{"formula": "Ca3AlSb3 (calcium aluminum antimonide)", "sg": "#64", "xc": "r²SCAN+rVV10", "calculated band gap [eV]": 0.70, "expt.": "Ca3AlSb3 (Pnma): band gap 0.65 eV"}